{"compound": "CdZnS2", "space_group": "P-4m2", "system": "-4.5% biaxial strain in the (001) plane, other dimensions held", "method": "PBE", "average nearest-neighbour interatomic distance [Å]": 2.348, "shortest Cd nearest-neighbour distance [Å]": 2.482, "maximum distance from Cd to its first-shell neighbors [Å]": 2.482}
{"compound": "Mg2GeSiO6", "space_group": "Cc", "method": "r2SCAN", "orientationally averaged effective hole mass (harmonic average) [m_e]": 3.749}